According to r2SCAN, an O atom (bonded to 3 In; to 4 In without the defect; 3.77 Å from the defect) at an O vacancy (charge +2; the missing O was bonded to 2 In and 2 Zn; nearest metals Zn at 2.2 Å, In at 2.4 Å, In at 2.4 Å, Ga at 3.0 Å and Zn at 3.5 Å) in a-InGaZnO4 (remark: not checked against measurements; a learned potential made the glass; includes a lasting rearrangement of the glass; without the cell's charged background, about 0.2 eV higher per unit of positive charge; with the core hole its sign may differ) has an initial-state chemical shift of the O 1s binding energy from its mean in the defect-free film of -0.57 eV and a change in the atom's initial-state O 1s binding energy on introducing the defect of -0.21 eV.

At the r2SCAN level, an O atom (bonded to 1 In and 3 Zn; 3.99 Å from the defect) at interstitial H (charge +1; as a hydroxyl; nearest metals Zn at 2.4 Å, Zn at 2.5 Å, In at 2.6 Å, Zn at 2.7 Å and Zn at 3.0 Å) in amorphous In-Ga-Zn oxide (In:Ga:Zn = 1:3:2) (remark: not checked against measurements; a learned potential made the glass; without the cell's charged background, about 0.2 eV higher per unit of positive charge; with the core hole its sign may differ) shows an initial-state chemical shift of the O 1s binding energy from its mean in the defect-free film of -0.14 eV and a change in the atom's initial-state O 1s binding energy on introducing the defect of 0.09 eV.

At the r2SCAN level, an O atom (neighbours Ga at 1.77 Å (which has 4 O), Ga at 1.79 Å (4 O)) in a-Ga-Zn-O (cation ratio Ga:Zn = 5:1) (defect-free, quenched sample 2) (remark: not checked against measurements; a learned potential made the glass) shows an initial-state chemical shift of the O 1s binding energy from its mean in the defect-free film of -0.91 eV.

According to r2SCAN, an O atom (bonded to 1 Ga and 2 Zn; 3.68 Å from the defect) at an O vacancy (charge +2; the missing O was bonded to 1 Ga and 2 Zn; nearest metals Ga at 1.8 Å, Zn at 2.1 Å, Zn at 2.2 Å, Ga at 3.2 Å and Zn at 3.5 Å) in a-Ga-Zn-O (cation ratio Ga:Zn = 1:1) (remark: not checked against measurements; a learned potential made the glass; without the cell's charged background, about 0.2 eV higher per unit of positive charge; with the core hole its sign may differ) has an initial-state chemical shift of the O 1s binding energy from its mean in the defect-free film of -0.42 eV and a change in the atom's initial-state O 1s binding energy on introducing the defect of -0.10 eV.

At the r2SCAN level, an O atom (bonded to 4 In; 2.34 Å from the defect) at interstitial H (charge -1; as a hydroxyl; nearest metals Ga at 2.4 Å, In at 2.6 Å, In at 2.6 Å, Ga at 2.8 Å and In at 2.9 Å) in a-In-Ga-O (cation ratio In:Ga = 2:1) (remark: not checked against measurements; a learned potential made the glass; metals trap two of the electrons, and in HSE06 such forms are almost never as stable as charge +1; without the cell's charged background, about 0.2 eV higher per unit of positive charge; with the core hole its sign may differ) shows an initial-state chemical shift of the O 1s binding energy from its mean in the defect-free film of 0.06 eV and a change in the atom's initial-state O 1s binding energy on introducing the defect of 0.01 eV.

At the r2SCAN level, an O atom (bonded to 4 In; 2.97 Å from the defect) at interstitial H (charge +1; as a hydroxyl; nearest metals In at 2.7 Å, In at 2.7 Å, In at 2.8 Å, In at 2.8 Å and In at 2.9 Å) in amorphous In-Ga-Zn oxide (In:Ga:Zn = 10:1:1) (remark: not checked against measurements; a learned potential made the glass; without the cell's charged background, about 0.2 eV higher per unit of positive charge; with the core hole its sign may differ) shows an initial-state chemical shift of the O 1s binding energy from its mean in the defect-free film of 0.57 eV and a change in the atom's initial-state O 1s binding energy on introducing the defect of 0.12 eV.